Calculated properties

- Ni3Al4 in C2/m, -2.4% biaxial strain in the (100) plane: EAM (force field) ΔE vs. the undeformed cell 10.23 meV atom⁻¹, mean biaxial stress (tension positive) -5.082 GPa
- ordered In₀.₅Al₀.₅Sb in Cm, #8, biaxial ε∥ = +0.75%, (010) plane: PET-MAD-S 1.6 (machine-learned potential) ΔE vs. the undeformed cell 0.936 meV atom⁻¹, mean biaxial stress (tension positive) 0.644 GPa
- W₂MoS₃Se₃ in Cm, #8, biaxial ε∥ = +1.5%, (001) plane: PBE+D3(BJ) ΔE vs. the undeformed cell 6.191 meV atom⁻¹, mean biaxial stress (tension positive) 3.636 GPa
- HfVSiGe in Pmm2, #25, biaxial ε∥ = +2.4%, (001) plane: PET-MAD-S 1.6 (machine-learned potential) (remark: doubtful: it relaxed to a cell whose proportions differ from the given one's by over 8%) ΔE vs. the undeformed cell 4.815 meV atom⁻¹, mean biaxial stress (tension positive) 2.296 GPa
- Sr₃HfTiO₇ in I4mm, #107, biaxial ε∥ = -2.4%, (001) plane: r²SCAN ΔE vs. the undeformed cell 18.02 meV atom⁻¹, mean biaxial stress (tension positive) -8.915 GPa
- TaWS4 in Cm, +2.4% uniaxial strain along [100]: PBE+D3(BJ) ΔE vs. the undeformed cell 1.489 meV atom⁻¹, σ (uniaxial, tension positive) 1.217 GPa
- Si5C3 in Cm, -2.4% biaxial strain in the (001) plane, other dimensions held: PET-OMat-S (machine-learned potential) ΔE vs. the undeformed cell 16.48 meV atom⁻¹, mean biaxial stress (tension positive) -8.865 GPa
- TaMoS4 in C2/m, +3% uniaxial strain along [010]: PBE+D3(BJ) ΔE vs. the undeformed cell 8.847 meV atom⁻¹, σ (uniaxial, tension positive) 5.279 GPa
- AlN in F4̄3m, #216, +2.4% uniaxial deformation along [111]: GGA-PBEsol ΔE vs. the undeformed cell 7.640 meV atom⁻¹, σ (uniaxial, tension positive) 9.834 GPa
- TiO₂(B), biaxial ε∥ = +0.8%, (001) plane: GFN1-xTB (tight binding) ΔE vs. the undeformed cell 1.203 meV atom⁻¹, mean biaxial stress (tension positive) 2.265 GPa
- IrMoO₅ in Amm2, #38, biaxial ε∥ = -1.5%, (001) plane: SevenNet-l3i5 (machine-learned potential) ΔE vs. the undeformed cell 10.02 meV atom⁻¹, mean biaxial stress (tension positive) -8.230 GPa
- NiWNb2Mo4 in P4/mmm, +1.5% biaxial strain in the (001) plane, other dimensions held: GGA-PBE (remark: doubtful) ΔE vs. the undeformed cell 11.30 meV atom⁻¹
- TiGe₂O₆ in C2, #5, (010) plane strained biaxially by -3%, remaining dimensions unchanged: SevenNet-l3i5 (machine-learned potential) ΔE vs. the undeformed cell 5.411 meV atom⁻¹, mean biaxial stress (tension positive) -1.820 GPa
- Al2O3 in R3m, +2.4% uniaxial strain along [0001]: PET-MAD-S 1.6+D3(BJ) (machine-learned potential) ΔE vs. the undeformed cell 6.381 meV atom⁻¹, σ (uniaxial, tension positive) 9.299 GPa
- Re₃Co₅ in Pmm2, #25, biaxial ε∥ = +2.4%, (010) plane: PET-OMat-S (machine-learned potential) ΔE vs. the undeformed cell 17.54 meV atom⁻¹, mean biaxial stress (tension positive) 8.870 GPa
- ordered Si₀.₅Ge₂.₅N₄ in Pm, #6, under uniaxial strain of +1.5% in the [001] direction, other dimensions fixed: PET-OMAD-S (machine-learned potential) ΔE vs. the undeformed cell 2.524 meV atom⁻¹, σ (uniaxial, tension positive) 4.484 GPa